{"formula": "amorphous InGaZnO4 (cooled at 3 K/ps)", "case": "In atom (neighbours O at 2.05, 2.16, 2.18, 2.27 and 2.32 Å; H at 2.02 Å; nearest metal Ga at 3.06 Å; 2.02 Å from the defect) at interstitial H (charge 0; as H on metal; nearest metals In at 2.0 Å, Ga at 2.1 Å, Ga at 2.7 Å, Ga at 2.7 Å and In at 2.8 Å)", "xc": "HSE06 on r²SCAN geometries", "remark": "a learned potential made the glass; the structure isn't a minimum in HSE06; this form is never the stable one in HSE06", "s-orbital spin population in the atom's PAW sphere [electrons]": -0.007, "α minus β p-electron population in the atom's PAW sphere [electrons]": 0.003, "l = 2 spin population in the atom's PAW augmentation sphere [electrons]": 0.018}